DFT results

## 4H-SiC [P6_3mc, hexagonal], defect pair of a Si vacancy and O on the C site, 4H polytype, charge -1, spin 1/2, on the hexagonal site of C and the quasi-cubic site of Si, about C1 symmetry, nucleus: Si with 4 C at 1.83 to 1.91 Å, 1.83 Å from the atom with the most spin
r2SCAN on HSE06 geometries results
remark: the isotropic part lacks core polarization
Si-29 contact hyperfine constant: 30.7 MHz
anisotropic ²⁹Si hyperfine constant b (A∥ = a + 2b): 0.52 MHz

## diamond cubic Si, Al in an interstitial position, charge +2, spin 1/2, about Td symmetry, nucleus: Si with 4 Si at 2.35 to 2.36 Å, 4.85 Å from the atom with the most spin, mean of 4 alike
r2SCAN on HSE06 geometries results
remark: the isotropic part lacks core polarization
Si-29 contact hyperfine constant: -59.8 MHz
anisotropic ²⁹Si hyperfine constant b (A∥ = a + 2b): -6.21 MHz

## beta-Si3N4 [P63/m], C on Si's site, charge -3, spin 1/2, about C1 symmetry, nucleus: Si with 4 N at 1.73 to 1.77 Å, 3.03 Å from the atom with the most spin
r2SCAN on HSE06 geometries results
remark: this charge is never the stable one; the isotropic part lacks core polarization
Si-29 contact hyperfine constant: -21.8 MHz
anisotropic ²⁹Si hyperfine constant b (A∥ = a + 2b): -2.86 MHz

## alpha-quartz SiO2 [P3221], Nb on Si's site, charge -1, spin 1, about C2 symmetry, nucleus: Si with 4 O at 1.58 to 1.63 Å, 3.17 Å from the atom with the most spin, mean of 2 alike
r2SCAN on HSE06 geometries results
remark: the isotropic part lacks core polarization
Si-29 contact hyperfine constant: -9.57 MHz
anisotropic ²⁹Si hyperfine constant b (A∥ = a + 2b): -0.84 MHz